Calculated properties

Calculations on the (100) surface plane of tetragonal gallium antimonide in I-4m2 (16.4 Å thin film) with PBEsol yield a calculated energy band gap of 0.00 eV. When bulk GaSb (phase not stated) is measured, the band gap is 0.7 eV (direct, Γ15v-Γ1c transition).